Calculated properties

rutile VO₂ (P4₂/mnm, No. 136), Cl dopant on an O site (Cl(O)), 1/16 substitution
functional: LDA
lattice constant a: 4.582 Å
c lattice constant: 2.780 Å
average nearest-neighbor distance at the 3-coordinate dopant site: 2.300 Å
per-atom volume change ΔV/V0: 4.113 %

TaNbC (P3m1, No. 156), P dopant on a C site (P(C)), 1/9 substitution
functional: PBE
DOS within ~0.4 eV of EF: 0.400 states/eV per atom

Au2PbP2 (Cmcm), neutral P-on-Au antisite (3-fold site), 30-atom cell
functional: rev-vdW-DF2
DOS within ~0.4 eV of EF: 0.314 states/eV per atom

ordered NiGe₀.₅Si₀.₅ (Pmc2₁, No. 26), (010) face, t_film = 16.9 Å
functional: r2SCAN
remark: doubtful: it includes the strain energy of another functional's geometry
surface formation energy: 2.1 J/m²

B2 TiCo (Pm-3m, No. 221)
functional: vdW-DF
net magnetic moment μ: 0.4 μB/atom

Mg₄AlSb (R-3m, No. 166), Ag dopant on a Mg site (Ag(Mg)) (10-fold site), 1/16 substitution
functional: PBE
remark: doubtful: it includes the strain energy of another functional's geometry
energy of substitution: 0.0 eV

CGe₄Si₇ (Cm, No. 8)
functional: r2SCAN
lattice constant a: 14.05 Å
unit-cell parameter b: 3.749 Å
c lattice constant: 9.039 Å
interaxial angle β in the conventional cell: 106.2 deg

Ru₂Pt (R32, No. 155), Au dopant on a Ru site (Au(Ru)) (next to 6 Pt and 6 Ru), 1/16 substitution
functional: rSCAN
DOS within ~0.4 eV of EF: 1.147 states/eV per atom

MgCu2-type CaAl₂, neutral Ca vacancy (V(Ca)), in the aluminum-rich limit, using a cell of 24 atoms
functional: SevenNet-l3i5 (machine-learned potential)
ΔEf: 0.9 eV

ordered Sr₀.₂₅Ca₀.₇₅Se (Pm-3m, No. 221)
functional: GW (G₀W₀@PBE)
calculated bandgap energy: 3.5 eV

ordered AlP₀.₆As₀.₄, (100) slab, roughly 8 Å in thickness, corresponding to a {110} face of the cubic parent
functional: PBE
lattice constant a: 5.592 Å
unit-cell parameter b: 19.78 Å
mean nearest-neighbour distance: 2.371 Å
thickness between the outermost atoms: 6.578 Å

PbMgSe2 (R-3m), (11-20) surface, 8.1 Å film
functional: SCAN
ionization potential: 5.3 eV